Calculated properties

Crystal	Symmetry	Case	Functional	Remark	Result
In₂AlAs₃	P6₃mc	cadmium substitutional on indium (site 1 of 2), 1 in 16	GGA-PBEsol	-	energy of substitution 0.69 eV
Nb₆Mo₅Rh	Immm	-	GGA-PBEsol	-	near-Fermi-level density of states (DOS, window half-width ≈ 0.4 eV) 0.588 states/eV per atom; Voigt–Reuss–Hill shear modulus 96.65 GPa; E_Hill 254.8 GPa; polycrystalline Poisson's ratio ν (Hill average) 0.318; longitudinal acoustic velocity (polycrystalline average) 6.096 km/s; transverse sound velocity v_t of the polycrystalline aggregate 3.147 km/s
BaGdO₂	C2/m	-	GGA-PBEsol	-	unit-cell edge length a 6.143 Å; b 3.549 Å; unit-cell parameter c 6.497 Å; ρ_calc 8.069 g/cm³; average nearest-neighbor distance ⟨d_NN⟩ 2.474 Å; average distance from O to its 3 nearest neighbors 2.370 Å
MgNiO₃	Pnma	-	HSEsol	-	calculated E_g 1.07 eV
AgInTiS3	Cmcm	-	HSE	doubtful: it includes the strain energy of another functional's geometry	E_form -0.87 eV atom⁻¹
W2SO5	P4mm	-	PET-OMAD-S (machine-learned potential)	-	Voigt–Reuss–Hill shear modulus 39.37 GPa; E_Hill 93.40 GPa; maximum zone-centre vibrational frequency of the computational cell 1032 cm⁻¹; polycrystalline Poisson's ratio ν (Hill average) 0.186
Rb2VCl4Br2	I4/mmm	(101) surface, 11.5 Å film	HISS	-	calculated E_g 2.62 eV
Mg3Pt3Al2	P63/mcm	neutral Al vacancy, 32-atom cell, from the pure elements	GGA-PBEsol	doubtful	energy of formation 2.42 eV
Li₂BrI	I-42d	-	DFT-LDA	-	atomic volume 27.0 A^3/atom
hexagonal palladium monotelluride(10-10) surface	-	14.4 Å film	HSE	-	near-Fermi-level density of states (DOS, window half-width ≈ 0.2 eV) 0.331 states/eV per atom
CsRbHCl	R3m	-	r2SCAN+D3(BJ)	doubtful: it includes the strain energy of another functional's geometry	E_form -1.28 eV atom⁻¹
V₄AuCuC₂	P-6m2	-	PET-OMAD-S (machine-learned potential)	-	compression modulus 189 GPa